zirconium niobium silicide ZrNb$_2$Si (Cmcm, No. 63) by DFT-r2SCAN → nearest-neighbour Nb–Si distance 2.61 angstrom, nearest-neighbour Zr–Si distance 2.80 angstrom
Hf-Ta-Ga compound HfTaGa$_6$ (P4/mmm, No. 123) by DFT-r2SCAN → smallest gallium–gallium separation d$_{min}$ 2.70 angstrom, nearest-neighbour Hf–Ga distance 2.70 angstrom, nearest-neighbour Ta–Ga distance 2.70 angstrom